Simulation summary

- orthorhombic ordered Cu₃Sn₀.₅Si₀.₅ (space group No. 25): DFT-r2SCAN colour CIELAB (L*) 76, colour CIELAB (a*) -4, colour CIELAB (b*) -7, colour CIELAB (C*) 8
- orthorhombic Mg₂Pd₂Au₇ (space group No. 71): DFT-r2SCAN field gradient Vzz (Mg) 0.72 ×10²¹ V/m², field gradient's asymmetry (Mg) 0.34, quadrupole coupling size (Mg) 3.45 MHz, highest NQR line (Mg) 1.01 MHz, field gradient Vzz (Pd) 3.92 ×10²¹ V/m², field gradient's asymmetry (Pd) 0.58